DFT results

According to GGA-PBEsol, CaAl2Te4 (space group Cccm, No. 66) has a volume of 30.4 Å3/atom.
According to HISS, In4N3As (space group P3m1, No. 156) has a calculated VBM–CBM gap of 0.00 eV.
At the HSE level, AuSnAs (space group P3m1, No. 156) (remark: without LO-TO splitting) shows a highest-frequency Γ mode without LO–TO splitting of 121 cm⁻¹.
According to r²SCAN+D3(BJ)-ATM, BiSbNb2O8 (space group P-1, No. 2) has a one-third of the trace of the high-frequency dielectric tensor of 5.433 and a directionally averaged long-wavelength refractive index of 2.331.
According to GGA-PBEsol, PbSiS2Se2 (space group C2, No. 5) has a Hill-averaged shear modulus G_H of 8.78 GPa, a VRH-averaged elastic modulus E of 22.02 GPa, a ν_VRH of 0.254, an isotropic aggregate V_P of 2.380 km/s and a polycrystalline shear wave velocity of 1.367 km/s.
According to GGA-PBEsol, Be2TeO (space group Cm, No. 8) has a direction-averaged hole mass m_h (harmonic mean) of 0.587 m_0, a Hill-averaged shear modulus G_H of 26.32 GPa, a VRH-averaged elastic modulus E of 67.63 GPa, a highest zone-center phonon frequency of the computed cell of 1004 cm⁻¹, a ν_VRH of 0.285 and an isotropic aggregate V_P of 4.614 km/s.
According to MS0, Mg5Ga (space group R32, No. 155) has a calculated VBM–CBM gap of 0.00 eV.
At the HISS level, CaCo2SiGa (space group I4mm, No. 107) (on the lattice of CaCo2SiSb) shows a calculated VBM–CBM gap of 0.00 eV.
According to GGA-PBEsol, CdSnCl6 (space group R-3, No. 148) has a heat of formation of -1.01 eV/atom.
According to HSE, BiAlO3 (space group P4mm, No. 99) has a calculated VBM–CBM gap of 2.97 eV.
According to HSE, HfNbTi2N2 (space group Pm, No. 6) has a calculated VBM–CBM gap of 0.00 eV.
According to optB88-vdW, ordered CdS0.5Te0.25Se0.25 (space group I-4m2, No. 119) has a heat of formation of -0.51 eV/atom.